formula  symmetry  method  result
ferric arsenate  P-1  r2SCAN+U+rVV10  net moment 0.0 μB per atom
BiCa2I  Fd-3m  r2SCAN+rVV10  energy of formation -1.4 eV per atom